Task: estimate the DFT (r2SCAN) result for the (10-11) Ta3MnFe8 surface (R3m, #160).
Answer: γ_surf 2.73 J/m²

Q: What does r2SCAN+rVV10 give for Mn3Pd7 (Cmmm, #65)?
A: The enthalpy of formation is -0.40 eV per atom.

Task: estimate the Meep, on r2SCAN result for LuIn2Sn (P4/mmm, #123).
Answer: polarization extinction ratio (PER) of the wire grid at 365 nm 26.6 dB and 365 nm transmittance as a wire-grid polarizer 70 %

Task: estimate the DFT (r2SCAN) result for RuSb2O6 (P4_2/mnm, #136).
Answer: bulk modulus 191 GPa

Task: estimate the hybrid DFT (HSE06) result for BaRu2O6 (P-31m) (remark: without scattering by spins).
Answer: κ_L along a at 300 K (HSE06, BTE) 8.70 W m-1 K-1, lattice thermal conductivity along the b axis at 300 K from the Boltzmann transport equation with HSE06 8.70 W m-1 K-1, lattice thermal conductivity along the c axis at 300 K (BTE, HSE06) 3.44 W m-1 K-1, mean lattice contribution to the thermal conductivity at 300 K with all elements monoisotopic (Boltzmann equation, HSE06) 7.04 W m-1 K-1 and largest eigenvalue of the κ_l tensor at 300 K (HSE06 + BTE) 8.70 W m-1 K-1

Q: What does DFT (r2SCAN) give for Ti2Ni-type Mg2Pd?
A: The enthalpy of formation is -0.53 eV per atom.

Q: What does HSE06, on the structure from r2SCAN give for Sr3IrO6 (P2_1/c, #14)?
A: The optical permittivity ε_opt is 4.59.

Task: estimate the DFT (PBEsol) result for A15 Mo3Sn (Pm-3n).
Answer: atomic volume 16.2 A^3/atom